[r²SCAN] LaAuBi in P63/mmc: a-axis length = 4.787 Å, cell parameter along the c axis = 17.32 Å